Computed values

Formula	Space group	measured	Method	Heat of formation [eV/atom]
Hf7Ta2C6Te3	P63/mcm	-	DFT-r2SCAN	-0.9
NdCu16Zn7AlGe7S32	Cm	-	B3LYP	-0.7
Ba16Pt8O23Se	Amm2	-	DFT-r2SCAN	-2.1
ordered LiGa0.8Al2.2O2N2	Pmc21	-	DFT-HSE06	-1.9
Pt2CuHg2	Cmmm	-	DFT (LDA)	-0.1
Hf4N5	C2/m	-	DFT-r2SCAN	-1.8
Ba8Al10O5(BO3)12	P-1	-	DFT-r2SCAN	-3.1
Sc3SbTe	Pnma	-	DFT-PBEsol	-0.9
TlAg12Ga5B6O24	C2	-	r²SCANh	-1.4
LiGeIrO4	P4122	-	DFT-HSE06	-1.5
GeTa2O6	P-1	-	DFT-r2SCAN	-2.7
K3Na2Ag3Sn4O12	C2/m	-	DFT-r2SCAN	-1.6
Zn2SiS4	I-4	-	DFT-r2SCAN	-0.9
ThRh2As	Pnma	-	r²SCAN+rVV10	-1.0
NaMo2O5	C2/m	-	DFT-r2SCAN	-2.0
AcTaO4	Pnma	-	DFT-HSE06	-3.4
LaIrO5	P-1	-	DFT-r2SCAN	-1.7
lanthanum lutetium oxide (LaLuO3)	Cm	-	DFT-r2SCAN	-3.7
lanthanum oxycyanamide (La2O2(CN2))	P-3m1	-	DFT-r2SCAN	-2.3
Ba2SrTeO6	R-3	-	r²SCAN+rVV10	-2.7
Tl2V3O8	P4bm	-	r²SCAN+U	-2.1
RbNaTaNCl4	Ama2	-	r²SCAN+rVV10	-1.7
Li8CdSn4Te3S10	C2	-	DFT-r2SCAN	-1.0
strontium monouranate (SrUO4)	Cmmm	SrUO4 (β, Pbcm): formation enthalpy -1990.8 kJ/mol (298 K)	DFT-r2SCAN	-3.4